Simulation summary

r2SCAN predicts that an O vacancy near the interface of amorphous SiO2 on amorphous InGaZnO4 (model 2) (3.2 Å into the amorphous InGaZnO4 from interface 1) (remark: one site in one model; one charge is only metastable; the glass itself may hold the carrier; the defect moves or rebonds away from this site; an unsure charge correction; a lower structure may be missing; the same calculation in HSE06 missed its lab check) has an ε(+2/0) − E_VBM, a-InGaZnO4 of 2.23 eV. r2SCAN predicts that N-on-O substitutional defect near the amorphous Al2O3/amorphous InGaZnO4 heterointerface (in the amorphous InGaZnO4, 2.5 Å away from interface 1) (remark: one site in one model; a metastable level in HSE06; the glass itself may hold the carrier; the same calculation in HSE06 missed its lab check) has an ε(0/-1) − E_VBM, a-InGaZnO4 of 0.66 eV.